First-principles data

At the DFT-r2SCAN level, Hf<sub>3</sub>Sc<sub>3</sub>Ru<sub>4</sub>Ir<sub>2</sub> [P4/mmm, No. 123] shows a formation enthalpy of -0.92 eV atom⁻¹.

At the TM level, Cs<sub>4</sub>CuHgAs<sub>2</sub> [C2/m, No. 12] (remark: doubtful: it includes the strain energy of another functional's geometry) shows a formation enthalpy of -0.28 eV atom⁻¹.

According to PET-OMat-S (machine-learned potential), Ti4Se3S [C2] has a formation enthalpy of -1.18 eV atom⁻¹.

At the rev-vdW-DF2 level, Ta<sub>3</sub>MoSe<sub>8</sub> [Imm2, No. 44] shows a formation enthalpy of -0.77 eV atom⁻¹.

At the PET-OMat-S+D3(BJ) (machine-learned potential) level, C<sub>16</sub>H<sub>8</sub>N<sub>2</sub> [P-1, No. 2] shows a formation enthalpy of 0.05 eV atom⁻¹.

According to PET-MAD-S 1.6+D3(BJ) (machine-learned potential), Cd4S2SeTe [I-42m] has a formation enthalpy of -0.73 eV atom⁻¹.

At the DFT-PBEsol level, TiRu4Ge3 [I4/mmm] shows a formation enthalpy of -0.49 eV atom⁻¹.

According to MACE-MPA-0 (machine-learned potential), Cu<sub>2</sub>CdSiS<sub>3</sub>Se [Cm, No. 8] has a formation enthalpy of -0.48 eV atom⁻¹.

According to DFT (LDA), octafluoronaphthalene (C<sub>10</sub>F<sub>8</sub>) (remark: doubtful: it includes the strain energy of another functional's geometry) has a formation enthalpy of -0.82 eV atom⁻¹.

According to DFT-PBEsol, SrMgNi2Si2 [P-3m1] has a formation enthalpy of -0.52 eV atom⁻¹.

At the DFT-HSE06 level, ordered Cs<sub>0.25</sub>Rb<sub>0.25</sub>K<sub>0.5</sub>Cl [P2/m, No. 10] shows a formation enthalpy of -2.05 eV atom⁻¹.

At the DFT-HSE06 level, NbCuAl [Imma, No. 74] (remark: doubtful: it includes the strain energy of another functional's geometry) shows a formation enthalpy of -0.34 eV atom⁻¹.

At the rMS-RPBEl level, Cu<sub>6</sub>AlGe [P4/mmm, No. 123] (remark: doubtful: it includes the strain energy of another functional's geometry) shows a formation enthalpy of -0.12 eV atom⁻¹.

At the DFT-HSE06 level, YAl5As5Se [P1] shows a formation enthalpy of -0.57 eV atom⁻¹.

At the PET-OMAD-S (machine-learned potential) level, TaSnSi<sub>6</sub>C<sub>4</sub>Ge<sub>4</sub> [Amm2, No. 38] shows a formation enthalpy of 0.30 eV atom⁻¹.

According to SevenNet-l3i5 (machine-learned potential), CrCu<sub>3</sub> [I4/mmm, No. 139] (remark: not the ground state) has a formation enthalpy of 0.21 eV atom⁻¹.

According to DFT-PBEsol, Au<sub>6</sub>Cu<sub>5</sub> [Immm, No. 71] has a formation enthalpy of -0.02 eV atom⁻¹.

At the SevenNet-0 (machine-learned potential) level, Co<sub>3</sub>PtCu [R3m, No. 160] shows a formation enthalpy of 0.10 eV atom⁻¹.

According to r2SCAN+D3(BJ)-ATM, Ba<sub>2</sub>Cu<sub>2</sub>Cd<sub>2</sub>Te<sub>5</sub> [C2/m, No. 12] has a formation enthalpy of -0.93 eV atom⁻¹.

At the DFT-HSE06 level, Mn5Ga2Al [I4/mmm] (remark: not the ground state; doubtful: it includes the strain energy of another functional's geometry) shows a formation enthalpy of 0.28 eV atom⁻¹.

At the vdW-DF level, Rh<sub>2</sub>NiCu<sub>2</sub>Al<sub>5</sub> [Cm, No. 8] (remark: doubtful: it includes the strain energy of another functional's geometry) shows a formation enthalpy of -0.52 eV atom⁻¹.

At the SevenNet-l3i5 (machine-learned potential) level, Hf3Ta2VN6 [P3m1] shows a formation enthalpy of -1.39 eV atom⁻¹.

At the DFT-r2SCAN level, ordered Mg<sub>0.25</sub>Cd<sub>0.25</sub>Hg<sub>0.5</sub>Se [R3m, No. 160] shows a formation enthalpy of -0.67 eV atom⁻¹.

According to RPA@r2SCAN, 1T-TiS<sub>2</sub> has a formation enthalpy of -1.50 eV atom⁻¹. In experiments on it, the formation enthalpy is -407.1 kJ/mol (hexagonal, 298 K).